Simulation summary

GGA-PBEsol run on sheet of NbOI2-type NbOFCl, F side up and Cl side down, in a form with the cell's two metals shifted opposite ways, on its own relaxed lattice (remark: not checked against measurements) finished: E_tot − E_tot(polar) = -4.12 meV per 8-atom cell